DFT results

OsPtP4 (P21/c), (100) surface by DFT-r2SCAN (remark: perhaps lowered by a distortion) => surface energy 1.05 J m-2
hexagonal Sc2TaB6 (scandium tantalum boride) (#191), (11-21) surface by DFT-r2SCAN => surface energy 2.87 J m-2
hexagonal Ti5GeN4(10-18) surface (#194) by DFT-r2SCAN => surface energy 2.12 J m-2
orthorhombic SrTiO3 (strontium titanium oxide) (#46), (310) surface by DFT-r2SCAN => surface energy 1.25 J m-2
rhombohedral KIrO2 (potassium iridium oxide) (#166), (01-12) surface by DFT-r2SCAN => surface energy 1.27 J m-2
triclinic Cs2TlSb7 (cesium thallium antimonide) (#2), (10-1) surface by r2SCAN+rVV10 => surface energy 0.16 J m-2
ScNbO4 (P21/c), (11-1) surface by DFT-r2SCAN => surface energy 0.71 J m-2
rhombohedral Cr3Tc2C4 (chromium technetium carbide) (#160), (0001) surface, NSP calculation by DFT-r2SCAN => surface energy 2.77 J m-2
orthorhombic ordered Mg0.5Hg0.5Sb2(311) surface (#22) by r2SCAN+rVV10 => surface energy 0.46 J m-2
two-layer pseudowollastonite (CaSiO3), (10-1) surface by DFT-r2SCAN => surface energy 0.78 J m-2
tetragonal In2AlSb3 (indium aluminum antimonide) (#119), (110) surface by r2SCAN+rVV10 => surface energy 0.75 J m-2
tetragonal NdBiBr (neodymium bismuth bromide) (#129), (211) surface by r2SCAN+rVV10 => surface energy 0.40 J m-2
cubic intermetallic YMnCo4(210) surface (#216) by DFT-r2SCAN => surface energy 2.02 J m-2
ReP3 (Pnma), (201) surface by DFT-r2SCAN => surface energy 1.58 J m-2
monoclinic Cs2RbAsTe3(20-1) surface (#15) by r2SCAN+rVV10 => surface energy 0.26 J m-2
CaRhIr (Cmcm), (001) surface by DFT-r2SCAN => surface energy 1.59 J m-2
tetragonal Cu2MnGe (copper manganese germanide) (#139), (112) surface by DFT-r2SCAN => surface energy 0.90 J m-2
cubic Ba3Bi4O12 (barium bismuth oxide) (#229), (310) surface by DFT-r2SCAN => surface energy 0.80 J m-2
YCoC (P42/mmc), (102) surface by DFT-r2SCAN => surface energy 1.92 J m-2
cubic LiIn2S4 (lithium indium sulfide) (#227), (211) surface by r2SCAN+rVV10 => surface energy 0.28 J m-2
CdZnI4 (I41cd), (110) surface by DFT-r2SCAN (remark: perhaps lowered by a distortion) => surface energy 0.14 J m-2
BeSiP2 (P-4m2), (211) surface by DFT-r2SCAN => surface energy 1.37 J m-2
orthorhombic Ta2Nb6B (tantalum niobium boride) (#63), (131) surface by DFT-r2SCAN => surface energy 2.51 J m-2
kagome FeSn (P6/mmm), (10-10) surface by DFT-r2SCAN => surface energy 1.02 J m-2
Li8Al16Nb5V3N32 (P1), (101) surface by DFT-r2SCAN => surface energy 1.84 J m-2
orthorhombic ordered W0.5Mo0.5(001) surface (#65) by DFT-r2SCAN => surface energy 3.27 J m-2
V2Rh2Ge9 (Imm2), (071) surface by DFT-r2SCAN (remark: may be polar) => surface energy 1.25 J m-2
1T-GeTe2 (P-3m1), (11-21) surface by r2SCAN+D4 => surface energy 0.15 J m-2
tetragonal intermetallic CdIn(431) surface (#88) by DFT-r2SCAN (remark: perhaps lowered by a distortion) => surface energy 0.42 J m-2
orthorhombic RbPrZnS3 (rubidium praseodymium zinc sulfide) (#63), (011) surface by r2SCAN+rVV10 => surface energy 0.56 J m-2
orthorhombic K2NaTeSe2Cl(131) surface (#38) by r2SCAN+rVV10 => surface energy 0.38 J m-2
NiAs-type MgTe(21-30) surface by r2SCAN+rVV10 => surface energy 0.60 J m-2